First-principles data

Compound; Space group; System; Functional; Remark; Result
Sn(iPr)(NMe2)3 adsorbed on bare Cu(111); -; coverage 0.67 per nm², intact; r2SCAN+rVV10; "partly dissociated, with a bond stretched by over 18%; at best metastable, as a reacted form is lower in r2SCAN+rVV10"; "net Bader charge on the adsorbate -0.38 e; work function change on adsorption -0.84 eV"
Au2Lu; No. 139; r2SCAN structure; HSE06; -; mean Fermi velocity 9.70 ×10⁵ m/s
amorphous SiO2 with 4.1×10¹⁴ OH/cm²; -; pivalic acid adsorbed, 1.45 nm² cell, gas at 10 Pa; transition-state theory on HSE06-D3(BJ)//r2SCAN+rVV10; "not checked against measurements; one patch of a glass that a learned potential made; the slab has a lower form"; log10 of the equilibrium fractional coverage by the intact molecule, ignoring reactions (250 °C) -2.2
*CH2CCH2 + *O → *CH2CCH + *OH on Ir(111); -; -; optB88-vdW//rev-vdW-DF2; not checked against measurements; reaction energy (each species adsorbed separately) 0.15 eV
gaseous InH(OEt); -; name: ethoxohydridoindium; B2GP-PLYP-D3(BJ)//ωB97X-D3(BJ); not checked against measurements; "vertical ionization energy 7.76 eV; adiabatic ionization energy 6.76 eV; vertical electron affinity 1.31 eV; adiabatic electron affinity 1.83 eV; anion vertical detachment energy 2.16 eV"
methylated silica glass (SiCOH) with three Si atoms per methyl group (simulation cell Si30C10O55H30); -; reaction Si-CH3 + H2 → Si-H + CH4 of one molecule with one Si-CH3 bond, lowest found in a search over such bonds; r2SCAN on r2SCAN+rVV10 geometries; "barely checked against measurements; the glass is a bond-switching model; probably about 0.2 eV too low, to judge by coupled cluster on molecules"; transition-state energy (relative to the free gas and the empty glass) 2.83 eV
SiFCH3 adsorbed on Ru/Si-terminated CsCl-type RuSi(110); -; -; rev-vdW-DF2; this method missed its lab check; formation energy (against CH4(g), SiH4(g), HF(g) and H2(g)) -1.97 eV
NH3 adsorbed on Al-terminated RuAl(100); -; -; rev-vdW-DF2; this method missed its lab check on binding energies; "harmonic free energy of adsorption at 10 Pa (200 °C) 0.21 eV; harmonic free energy of adsorption at 10 Pa (300 °C) 0.42 eV; harmonic free energy of adsorption at 10 Pa (400 °C) 0.63 eV"